intermetallic Fe₂Pd₇(310) (space group C2/m) | DFT (r2SCAN) | work function: 4.88 eV
KBa₂HfTaO₇ (space group P4/mmm) | DFT (r2SCAN) | mean surface energy of the equilibrium morphology: 0.63 J m⁻² | relative area of the most exposed facet family in the Wulff construction: 59 % | flatness of the equilibrium crystal habit: 2.7 | elongation of the equilibrium crystal habit: 1 | sphericity of the Wulff shape: 0.76 | nanoparticle formation energy (size 5 nm): -3.141 eV atom⁻¹
lutetium(III) sulfide (Lu₂S₃) (space group R3̄m) | rev-vdW-DF2 | magnetic moment: 0.00 μB/atom
Mg₄Rh₇Ge₆ (magnesium rhodium germanide) (space group Im3̄m) | DFT (PBEsol) | bulk elastic modulus: 149 GPa